{"formula": "MgLi₄PoO₆", "sg": "C2, no. 5", "xc": "r2SCAN shifted to the HSE06 gap", "refractive index in the long-wavelength limit": 1.91, "high-frequency dielectric constant ε_∞": 3.64, "RI at 589 nm": 1.97, "long-wavelength birefringence": 0.034, "double refraction for 589 nm light": 0.037, "Abbe number": 21}
{"formula": "SnTl₂K₂Cl₆", "sg": "C2/m, no. 12", "xc": "r2SCAN+rVV10 shifted to the HSE06 gap", "refractive index in the long-wavelength limit": 1.89, "high-frequency dielectric constant ε_∞": 3.58, "RI at 589 nm": 1.97, "long-wavelength birefringence": 0.059, "double refraction for 589 nm light": 0.085, "Abbe number": 16}
{"formula": "Cs3Ge2Br4Cl3", "sg": "Imm2", "xc": "r2SCAN+rVV10 shifted to the HSE06 gap", "refractive index in the long-wavelength limit": 2.17, "high-frequency dielectric constant ε_∞": 4.69, "RI at 589 nm": 2.36, "long-wavelength birefringence": 0.230, "double refraction for 589 nm light": 0.313, "direct absorption onset at α = 1 μm⁻¹ [eV]": 1.75}
{"formula": "C₅H₆N₂NiO₆", "sg": "P-1, no. 2", "xc": "r2SCAN+U+rVV10 shifted to the HSE06 gap", "refractive index in the long-wavelength limit": 1.71, "high-frequency dielectric constant ε_∞": 2.94, "RI at 589 nm": 1.74, "long-wavelength birefringence": 0.345, "double refraction for 589 nm light": 0.378, "Abbe number": 32}